GGA-PBEsol predicts that orthorhombic WTiO₄ (space group Pmn2₁) has a ΔE_f of -2.5 eV/atom.

GGA-PBE gives epsilon-tricopper antimonide a ΔE_f of 0.1 eV/atom. In the lab, Cu3Sb (phase not stated) shows a formation enthalpy of -2.5 kcal/mol, or -0.0271 eV/atom (298 K).

DFT-LDA predicts that LiY3S3Te2 (space group P-62m) has a ΔE_f of -1.3 eV/atom.

r2SCAN+rVV10 predicts that tetragonal YSc₇In₄N₁₂ (space group I4mm) has a ΔE_f of -1.4 eV/atom.

GGA-PBEsol predicts that cubic CoFe₂O₄ (cobalt ferrite) (space group Fd3̄m) has a ΔE_f of -1.2 eV/atom. As measured, it has a formation enthalpy of -1087.8 kJ/mol.

PBE+D3(BJ) gives monoclinic ZrSnSSe₃ (space group Cm) a ΔE_f of -0.8 eV/atom.

r²SCAN gives orthorhombic Ba₄Mg₂In₂Si₃Ge (space group Fmm2) a ΔE_f of -0.5 eV/atom.

PBE+D3(BJ) gives Cd2Al4Se5S3 (space group Cm) (remark: doubtful: it includes the strain energy of another functional's geometry) a ΔE_f of -0.9 eV/atom.

r2SCAN+D3(BJ) gives a sheet of H4CdZnO4 (space group P2/m) (1 layer) a ΔE_f of -1.1 eV/atom.

optB88-vdW predicts that a 2D sheet of rhombohedral LiAgReI₆ (space group R3) (1-layer-thick film) (remark: doubtful: it includes the strain energy of another functional's geometry) has a ΔE_f of -0.6 eV/atom.

DFT-LDA predicts that PbSi9 (space group R3m) (remark: doubtful: it includes the strain energy of another functional's geometry) has a ΔE_f of 0.2 eV/atom.

PBE+D3(BJ) gives tetragonal Sr₄Sn₂BiSbP₄ (space group I4mm) a ΔE_f of -0.7 eV/atom.